hexagonal Hf$_4$ZnInN$_2$ in P$\bar{6}$m2, neutral V$_\text{N}$ center, 32-atom supercell, elemental reference states | PET-OMat-S (machine-learned potential) | formation energy 4.0 eV
Ga8As5Sb3 in Pmm2, neutral As-on-Ga antisite (site 1 of 6), 32-atom cell, from the pure elements | r2SCAN+rVV10 | formation energy 2.0 eV
cubic SrW$_4$O$_{12}$ in Im$\bar{3}$m, neutral H$_\text{i}$ center, 34-atom supercell, elemental reference states | PBEsol (remark: doubtful: the cell's symmetry or starting geometry may have kept it from a lower structure) | formation energy 3.1 eV
monoclinic Pb$_6$S$_4$SeTe in Cm, neutral Te$_\text{S}$ center (site 2 of 4), 36-atom supercell, elemental reference states | mBEEF (remark: doubtful: it includes the strain energy of another functional's geometry) | formation energy 0.6 eV
tetragonal Ag$_{15}$In$_4$Bi in P4/mmm, neutral V$_\text{Ag}$ center (site 3 of 6), 40-atom supercell, elemental reference states | r2SCAN | formation energy 0.6 eV
Ag7Al in Fm-3m, neutral Al interstitial, 32-atom cell, Al-rich | TM (remark: doubtful: it includes the strain energy of another functional's geometry) | formation energy 1.7 eV
tetragonal BaMg$_2$AgGa in I4mm, neutral V$_\text{Ba}$ center, 25-atom supercell, elemental reference states | PBEsol | formation energy 2.9 eV
TiNbWN3 in P3m1, neutral N vacancy (next to 3 Nb and 3 Ti), 24-atom cell, from the pure elements | PBEsol | formation energy 4.6 eV
rhombohedral CsClF$_6$ in R$\bar{3}$, neutral Li$_\text{i}$ center, 24-atom supercell, elemental reference states | r2SCAN+D3(BJ)-ATM (remark: doubtful: it includes the strain energy of another functional's geometry) | formation energy -4.1 eV
Y3CuAl3 in P-1, neutral Cu-on-Al antisite (next to 3 Cu), 28-atom cell, from the pure elements | HSE06 (remark: doubtful: it includes the strain energy of another functional's geometry) | formation energy 0.9 eV
SrPd2GeP in I4mm, neutral Ge vacancy, 25-atom cell, from the pure elements | HSE06 (remark: doubtful: it includes the strain energy of another functional's geometry) | formation energy 1.0 eV
hexagonal CePt$_4$B in P6/mmm, neutral V$_\text{Ce}$ center (18-fold site), 36-atom supercell, elemental reference states | PBEsol | formation energy 3.8 eV
monoclinic sodium metagermanate in Cm, neutral O$_\text{i}$ center, 36-atom supercell, elemental reference states | HSE06 (remark: doubtful: it includes the strain energy of another functional's geometry) | formation energy 1.6 eV
monoclinic Hf$_4$ZnN$_2$ in P2$_1$/m, neutral V$_\text{Hf}$ center (3-fold site), 28-atom supercell, elemental reference states | r2SCAN+SOC (remark: doubtful: it includes the strain energy of another functional's geometry) | formation energy 2.8 eV
tetragonal In$_3$BiTe$_4$ in I4/mmm, neutral V$_\text{Te}$ center (next to 2 Bi and 4 In), 32-atom supercell, elemental reference states | LDA (remark: doubtful: it includes the strain energy of another functional's geometry) | formation energy 1.6 eV
Co8Ge5Si3 in R3, neutral Co-on-Ge antisite (site 3 of 3), 32-atom cell, from the pure elements | r2SCAN | formation energy 0.4 eV